Computed values

Sb diffusion along the Rh(111)/Ti-terminated TiN(111) coincidence interface (near-coincidence 16:13 cell, rotated through 13.9°, TiN layer under -0.4% and -0.4% in-plane strain) was studied in r²SCAN (remark: this method missed its lab check; an idealized interface), where its energy barrier for migration along [1̄01] of the pair formed by Sb on a Rh site and a Rh vacancy equals 1.91 eV and its energy barrier for migration along [12̄1] of the pair formed by Sb on a Rh site and a Rh vacancy equals 1.91 eV.